Computed values

| compound | space group | theory | formation energy [eV per atom] |
|---|---|---|---|
| tetragonal Br2ClCsSn | P4/mmm | PBE | -1.38 |